DFT results

Calculations on the removal of one surface atom as GeCl4(g) on Ge(111), H-capped at every top Ge atom, with Cl in place of 7.2 H per nm² (1.25 nm² surface cell) with r2SCAN+rVV10 (remark: not checked against measurements; an upper bound) yield a removal energy (at the easiest site found, with any ligands taken from the surface) of 5.15 eV.